When Ti<sub>5</sub>ZnN<sub>6</sub> (space group C2/m) is calculated with r2SCAN meta-GGA, the bare intraband plasma frequency ħω_p is 4.87 eV, the lowest of the three principal unscreened plasma energies is 3.84 eV, the lowest bulk plasmon energy is 2.14 eV, the transparency window width above the plasmon energy is 0.00 eV, the −ε′/ε″ (633 nm) is 0.81 and the solar absorptance of an opaque sample is 43 %.